First-principles data

With r²SCAN on HSE06 geometries, we obtain for V_O–V_O in m-zirconium(IV) oxide (charge -1, spin 1/2, on the O site with 4 Zr at a mean 2.21 Å and the O site with 4 Zr at a mean 2.21 Å, about Ci symmetry, nucleus: O with 3 Zr at 2.05 to 2.15 Å, 3.69 Å from the atom with the most spin, mean of 2 alike) a quadrupole coupling eQVzz/h of ¹⁷O of -0.40 MHz and a net spin on the atom (in its Voronoi cell) of 0.014 electrons. With scalar-relativistic Hartree-Fock, we obtain for the Mn + Cs system (two neutral atoms in free space) (lowest electronic state found, relative to the separate atoms) (remark: not checked against measurements) an interaction energy (0.7 Å apart) of 670.1 eV, an interaction energy (0.8 Å apart) of 423.9 eV, an interaction energy (0.9 Å apart) of 273.7 eV, an interaction energy (1 Å apart) of 175.6 eV, an interaction energy (1.1 Å apart) of 117.1 eV and an interaction energy (1.2 Å apart) of 80.07 eV. With HSE06//r²SCAN+rVV10, we obtain for the removal of one surface atom as NH3(g) on AlN(10-10), with one OH on each top Al and one H on each top N, after adsorbing 2.2 HCl per nm² (0.93 nm² cell) (remark: not checked against measurements; a rebuilt layer, which a real surface needn't reach; an upper bound; the starting surface has a lower form) a removal energy (at the easiest site found, with any ligands taken from the surface) of 1.90 eV. With HSE06 on r²SCAN geometries, we obtain for an O atom (neighbours In at 2.07 Å (which has 5 O), In at 2.08 Å (6 O), In at 2.10 Å (5 O); 2.94 Å from the defect) at an O vacancy (charge +2; the missing O was bonded to 3 In; nearest metals In at 2.4 Å, In at 2.6 Å, In at 2.8 Å, In at 3.8 Å and In at 3.9 Å) in amorphous In2O3 (remark: such values missed their lab check; a learned potential made the glass) a quadrupole coupling C_Q of ¹⁷O of 6.23 MHz and a field-gradient asymmetry η of 0.46. With r²SCAN on r²SCAN+rVV10 geometries, we obtain for an O atom (in CHO2; bonded to C, and to Zn of the surface) of reacted HCOOH (split into CHO2 (on In and Zn) and H (on O)) on bare amorphous InGaZnO4 (coverage 0.86 per nm²) (remark: one small patch, and a learned potential made the glass; other products may be lower) a Bader charge of O (ground state) of -1.25 e, a Bader charge of O (with the core hole, counting its charge) of -0.72 e and an adsorbate's gain of Bader electrons with the core hole (which overstates the charge transfer) of 0.21. Calculations on gaseous MoO3 (name: molybdenum trioxide) with r²SCAN-D4//ωB97X-D3(BJ) (remark: not checked against measurements) yield a vertical ionization energy of 11.27 eV, a vertical electron affinity of 2.84 eV, an adiabatic electron affinity of 3.04 eV and an anion vertical detachment energy of 3.22 eV. With RPBE ΔSCF on r²SCAN+rVV10 geometries, we obtain for a C atom (in C8H8O2Ru; bonded to 2 H and 2 C; one of 2 alike) of reacted tricarbonyl(1,3-cyclohexadiene)ruthenium (split into C8H8O2Ru (on Mo and O) and CO (on Mo)) on Mo(110)-(2×1) with 0.5 ML of O in threefold hollow sites (coverage 0.89 per nm²) (remark: its lab check passed, but had no case like this; other products may be lower) a core-level C 1s binding energy (from the Fermi level, calibrated to one measured line) of 284.40 eV. With ωB97M-V/SMD//B3LYP-D4, we obtain for the second saddle point on the path by which water cleaves the Si–O bond of the SiO2 model compound SiF3-OSiH3 in aqueous solution (3 further explicit waters, in pure water, associative path; at this point: H transfer) a Si-O Wiberg bond order (bond to the leaving group) of 0.69, an intrinsic atomic orbital charge on the central Si of 2.02 e and an intrinsic atomic orbital charge on the leaving O of -1.03 e. Calculations on gaseous TaCl5(NH3) (name: amminepentachlorotantalum) with ωB97X-D3(BJ) yield a shortest Ta-Cl distance (center to ligand) of 2.266 Å, a longest Ta-Cl distance (center to ligand) of 2.330 Å, a Ta-N distance of 2.323 Å, a smallest Cl-Ta-Cl angle of 89 degrees, a largest Cl-Ta-Cl angle of 164 degrees and a smallest Cl-Ta-N angle of 81 degrees. With r²SCAN+rVV10, we obtain for the reaction Hf(NEtMe)4 → Hf(NEtMe)3* + NEtMe* (dissociative adsorption) on bare β-Si3N4(0001) (1.50 nm² cell) (remark: this method missed its lab check on barriers) an activation barrier (from the adsorbed state) of 1.11 eV and a transition-state energy (relative to the separated reactants) of -5.00 eV. With LAK, we obtain for SnPdLu [P-62m] (r2SCAN structure) a ballistic conductance per area (across the (0001) plane) of 0.517 ×10¹⁵ S/m², a ballistic conductance per area (across the (10-10) plane) of 0.204 ×10¹⁵ S/m², a ballistic conductance per area (across the (11-20) plane) of 0.197 ×10¹⁵ S/m² and a ballistic conductance per area (across the (10-11) plane) of 0.474 ×10¹⁵ S/m². With PBEsol + Boltzmann transport with a constant mean free path, we obtain for Zr5Sb3As [P63/mcm] (r2SCAN structure) (remark: not checked against measurements) a transverse orbital magnetoresistance Δρ/ρ (averaged over three axes, with field times mean free path at 100 T nm) of 4.9 %, a transverse orbital magnetoresistance Δρ/ρ (averaged over three axes, with field times mean free path at 1000 T nm) of 96 %, a longitudinal orbital magnetoresistance Δρ/ρ (averaged over three axes, with field times mean free path at 100 T nm) of 2.9 % and a longitudinal orbital magnetoresistance Δρ/ρ (averaged over three axes, with field times mean free path at 1000 T nm) of 38 %. Calculations on an In atom (with a share of the trapped electrons; neighbours O at 2.11, 2.17, 2.17, 2.37 and 2.41 Å; nearest metal In at 2.70 Å; 3.04 Å from the defect) at interstitial H (charge -1; as a hydroxyl; nearest metals In at 2.6 Å, In at 2.7 Å, Ga at 2.8 Å, In at 2.8 Å and In at 3.0 Å) in amorphous In-Ga mixed oxide with a molar In-to-Ga ratio of 1:1 with LAK ΔSCF on r²SCAN geometries (remark: not checked against measurements; a learned potential made the glass; the structure isn't a minimum in HSE06; metals trap two of the electrons, and in HSE06 such forms are almost never as stable as charge +1; includes a lasting rearrangement of the glass; without the cell's charged background, about 0.2 eV higher per unit of positive charge) yield a core-level In 3d binding-energy shift (relative to its element's mean in the defect-free film) of -0.69 eV. Calculations on C_i–C_i in elemental silicon (charge -1, C2h symmetry, local vibrational mode: the 2nd highest of 5, shared by the defect's C and C) with HSE06 at r²SCAN's lattice yield a harmonic wavenumber (64-site cell, one k-point) of 1080 cm-1. Calculations on gaseous c-C5F8 (name: octafluorocyclopentene) with ωB97X-D3(BJ) yield a least positive Hirshfeld charge on one F atom of -0.08 e, a most positive Hirshfeld charge on one F atom of -0.04 e, a least positive Hirshfeld charge on one C atom of 0.06 e and a most positive Hirshfeld charge on one C atom of 0.15 e. With optB88-vdW//rev-vdW-DF2, we obtain for N2O adsorbed on Ru(0001) precovered with 1.3 hfac per nm² (1.59 nm² cell, hfac: hexafluoroacetylacetonate) (remark: the same calculation in rev-vdW-DF2 missed its lab check on clean surfaces) an adsorption energy (negative if bound) of -1.18 eV.